DFT results

crystal & symmetry & case & method & remark & result \\
\hline
tetragonal RbF2 & I4/mmm & - & MS-PBEl & - & mean density of states in a window of roughly ±0.2 eV centred on EF 1.683 states/eV per atom; mean Fermi speed 0.639 10⁵ m/s \\
LaScNi2Sn2 & P-3m1 & at 1 GPa & HISS & - & mean density of states in a window of roughly ±0.2 eV centred on EF 0.292 states/eV per atom \\
Mn2Bi & P4/nmm & - & optB88-vdW+SOC & not the ground state & mean density of states in a window of roughly ±0.2 eV centred on EF 0.805 states/eV per atom; maximum spin magnetic moment on a single atom 3.652 Bohr magnetons; maximum on-site orbital magnetic moment (absolute value) 0.066 Bohr magnetons \\
tetragonal MgFeNi2C & P4/mmm & -1.5% uniaxial strain along [100] & LDA & - & mean density of states in a window of roughly ±0.2 eV centred on EF 0.593 states/eV per atom; maximum spin magnetic moment on a single atom 0.000 Bohr magnetons; spin polarization ratio near the Fermi energy -27.48 % \\
ZrS & P4/nmm & - & rev-vdW-DF2 & - & mean density of states in a window of roughly ±0.2 eV centred on EF 0.680 states/eV per atom \\
rhombohedral AlGeTe2 & R-3m & on the lattice of InGeTe2 & HSE06 & - & mean density of states in a window of roughly ±0.2 eV centred on EF 0.350 states/eV per atom; mean Fermi speed 8.322 10⁵ m/s \\
Al5P2As2Bi & R3m & -1.5% biaxial strain in the (0001) plane & HSEsol & - & mean density of states in a window of roughly ±0.2 eV centred on EF 0.054 states/eV per atom; strain energy 5.368 meV atom⁻¹; average of the two in-plane principal stresses (tension taken as positive) -2.433 GPa \\
TiSe & P63/mmc & - & HSE06 & - & mean density of states in a window of roughly ±0.2 eV centred on EF 0.353 states/eV per atom; mean Fermi speed 2.921 10⁵ m/s \\
In2Se & P-3m1 & -1.5% biaxial strain in the (11-20) plane & LDA & - & mean density of states in a window of roughly ±0.2 eV centred on EF 0.300 states/eV per atom; mean Fermi speed 8.951 10⁵ m/s; strain energy 3.110 meV atom⁻¹; average of the two in-plane principal stresses (tension taken as positive) -1.347 GPa \\
trigonal Zr2RuN3 & P-3m1 & - & r²SCAN & - & mean density of states in a window of roughly ±0.2 eV centred on EF 0.351 states/eV per atom; direction-averaged ωp 4.784 eV; bare in-plane plasma frequency ωp,ab 4.610 eV; c-axis Drude plasma frequency 5.114 eV; product of resistivity and electron mean free path, averaged over directions 12.26 10⁻¹⁶ Ω m²; basal-plane ρλ 13.32 10⁻¹⁶ Ω m² \\
hexagonal MgCuZn2 & P63/mmc & - & HSE06 & - & mean density of states in a window of roughly ±0.2 eV centred on EF 0.194 states/eV per atom \\
Fr2CuCl5 & P4/mmm & - & r²SCAN & - & mean density of states in a window of roughly ±0.2 eV centred on EF 0.368 states/eV per atom; spin polarization ratio near the Fermi energy 63.46 %; maximum spin magnetic moment on a single atom 0.533 Bohr magnetons \\